First-principles data

1. Lu1 O3 [#63], (001)-plane biaxial strain: -1%: r2SCAN longest Lu bond length in the first coordination shell 2.214 angstrom, out-of-plane strain ε_⊥ for the (001) orientation 0.818 %
2. Lu2 O7 Ti2 [#12], uniaxial strain ∥ [001]: -3%: HSE06 longest Lu bond length in the first coordination shell 2.247 angstrom, mean transverse normal strain 1.034 %